Calculated properties

Within r²SCAN, Ba$_{2}$La$_{2}$MgO$_{12}$Ti$_{3}$ (space group R-3m) is found to have a formation energy from the elements of -3.5 eV atom⁻¹.